At the r2SCAN level, the (001) surface of triclinic Pt$_{7}$GeS$_{8}$O$_{32}$ in P$\bar{1}$, #2 (remark: may be polar) shows a γ$_{surf}$ of 0.49 J/m^2.